Compound & Case & Method & Remark & ΔE_vac (P+ surface minus P− surface) [eV] \\
\hline
unsupported 8-cation-layer (101) slab cleaved from ferroelectric o-ZrO2 (Pca21) & polar direction c, strained +3% along both in-plane directions, no surface passivation & LDA on r²SCAN+rVV10 geometries & not checked against measurements; it may have no barrier to the lower form; only metastable & -0.80 \\
unsupported 8-cation-layer (101) slab cleaved from ferroelectric o-HfO2 (Pca21) & bulk polarization along c, N in place of O on the positive termination and H⁺ bound to the negative one, 1 of each per 36 Å² cell & LDA on r²SCAN+rVV10 geometries & not checked against measurements; sensitive to the arrangement of H & 0.69 \\